{"compound": "4H-carborundum", "system": "pair made of oxygen at an interstitial site and oxygen at an interstitial site, 4H polytype, charge 0, Cs symmetry, atom: the defect's O with the longer distance to its nearest C, with 1 C and 2 Si as neighbours", "method": "DFT (r2SCAN)", "maximum eigenvalue of the atom's 3×3 on-site Hessian block (all other atoms frozen) [eV/Å²]": 51.1, "on-site force constant along the intermediate principal axis (all other atoms fixed) [eV/Å²]": 19.8, "on-site IFC (softest axis, other atoms fixed) [eV/Å²]": 5.10}
{"compound": "monoclinic hafnium(IV) oxide", "system": "pair made of nitrogen at an interstitial site and nitrogen at an interstitial site, charge +2, at a 3-fold site of O, C1 symmetry, atom: the other of the defect's two N, with 1 N, 1 O and 4 Hf as neighbours", "method": "DFT (r2SCAN)", "maximum eigenvalue of the atom's 3×3 on-site Hessian block (all other atoms frozen) [eV/Å²]": 87.0, "on-site force constant along the intermediate principal axis (all other atoms fixed) [eV/Å²]": 56.4, "on-site IFC (softest axis, other atoms fixed) [eV/Å²]": 10.0}
{"compound": "quartz (silicon(IV) oxide)", "space_group": "P3₂21, trigonal", "system": "pair made of hydrogen at an interstitial site and a zirconium-for-silicon substitution, charge +1, C1 symmetry, atom: the defect's H, with 1 O as neighbours", "method": "DFT (r2SCAN)", "maximum eigenvalue of the atom's 3×3 on-site Hessian block (all other atoms frozen) [eV/Å²]": 37.8, "on-site force constant along the intermediate principal axis (all other atoms fixed) [eV/Å²]": 4.71, "on-site IFC (softest axis, other atoms fixed) [eV/Å²]": 1.43, "EZP(H) − EZP(D) in the harmonic approximation [meV]": 87}
{"compound": "sapphire (aluminum(III) oxide)", "system": "pair made of a silicon-for-aluminum substitution and a carbon-for-aluminum substitution, charge +2, C3 symmetry, atom: the defect's C, with 3 O as neighbours", "method": "DFT (r2SCAN)", "maximum eigenvalue of the atom's 3×3 on-site Hessian block (all other atoms frozen) [eV/Å²]": 67.4, "on-site force constant along the intermediate principal axis (all other atoms fixed) [eV/Å²]": 67.4, "on-site IFC (softest axis, other atoms fixed) [eV/Å²]": 23.5}
{"compound": "elemental silicon (Si)", "system": "pair made of oxygen at an interstitial site and nitrogen on a lattice site, charge 0, C1 symmetry, atom: the defect's N, with 3 Si as neighbours", "method": "DFT (r2SCAN)", "maximum eigenvalue of the atom's 3×3 on-site Hessian block (all other atoms frozen) [eV/Å²]": 24.6, "on-site force constant along the intermediate principal axis (all other atoms fixed) [eV/Å²]": 18.9, "on-site IFC (softest axis, other atoms fixed) [eV/Å²]": 5.50}
{"compound": "beta-trisilicon tetranitride", "space_group": "P6₃/m, hexagonal", "system": "pair made of a vacancy on the nitrogen sublattice and a carbon-for-silicon substitution, charge +1, Cs symmetry, atom: the defect's C, with 3 N as neighbours", "method": "DFT (r2SCAN)", "maximum eigenvalue of the atom's 3×3 on-site Hessian block (all other atoms frozen) [eV/Å²]": 53.2, "on-site force constant along the intermediate principal axis (all other atoms fixed) [eV/Å²]": 46.9, "on-site IFC (softest axis, other atoms fixed) [eV/Å²]": 20.0}